Calculated properties

Formula, Symmetry, Case, Theory, Result
Ba2Sr2O(O2)3, Pmma, -, r2SCAN+rVV10, density 5.36 g/cm³; energy above competing phases 53 meV/atom; cohesive energy 4.84 eV/atom
Ga2Zr7N7, P4/nmm, -, DFT-LDA, density 7.23 g/cm³; energy above competing phases 81 meV/atom; states at Fermi level 0.32 per eV per atom
Ba2ScS3, C2/m, -, r2SCAN+rVV10, density 4.39 g/cm³; energy above competing phases 136 meV/atom; cohesive energy 5.19 eV/atom; states at Fermi level 0.37 per eV per atom
ZrGa2Al, I4/mmm, -, r2SCAN meta-GGA, density 6.25 g/cm³; energy above competing phases 92 meV/atom; cohesive energy 4.21 eV/atom; states at Fermi level 0.28 per eV per atom
GdAl23GeSi5O48, P1, -, r2SCAN meta-GGA, density 3.87 g/cm³; energy above competing phases 66 meV/atom
ThFeAl, P-62m, -, r2SCAN meta-GGA, density 8.73 g/cm³; energy above competing phases 70 meV/atom; cohesive energy 4.92 eV/atom; states at Fermi level 0.59 per eV per atom
Cu2BeSnS4, I-42m, -, r2SCAN meta-GGA, density 4.34 g/cm³; energy above competing phases 26 meV/atom; cohesive energy 3.93 eV/atom
Nb2CSe2, P3m1, -, r2SCAN+rVV10, density 6.84 g/cm³; energy above competing phases -48 meV/atom; cohesive energy 6.26 eV/atom; states at Fermi level 0.03 per eV per atom
NiPt2O6, Pnnm, non-spin-polarized, r2SCAN meta-GGA, density 10.01 g/cm³; cohesive energy 4.36 eV/atom; states at Fermi level 0.234 per eV per atom
Sr2Hf3Zn7, P-3m1, -, r2SCAN+rVV10, density 7.26 g/cm³; energy above competing phases 12 meV/atom; cohesive energy 3.23 eV/atom; states at Fermi level 0.46 per eV per atom
NaMg6AlGe3O13(OH)F, P-1, -, r2SCAN meta-GGA, density 3.68 g/cm³
CsLaIr4Ge4, P4/nmm, -, DFT (PBEsol), density 10.39 g/cm³; energy above competing phases 28 meV/atom; states at Fermi level 0.45 per eV per atom
Hf5Sb3, I4/mcm, -, r2SCAN meta-GGA, density 12.05 g/cm³; energy above competing phases -8 meV/atom; cohesive energy 5.49 eV/atom; states at Fermi level 0.52 per eV per atom
Zn2GeTe4, P-3m1, -, r2SCAN+rVV10, density 5.82 g/cm³; energy above competing phases 171 meV/atom; cohesive energy 2.65 eV/atom; states at Fermi level 0.54 per eV per atom
Pd2Cu5Hg2, Cmmm, -, r2SCAN meta-GGA, density 11.77 g/cm³; energy above competing phases 51 meV/atom; cohesive energy 3.23 eV/atom; states at Fermi level 0.30 per eV per atom
Zr12Co15Al32, R-3m, -, r2SCAN meta-GGA, density 5.42 g/cm³; energy above competing phases 7 meV/atom; cohesive energy 4.87 eV/atom; states at Fermi level 0.44 per eV per atom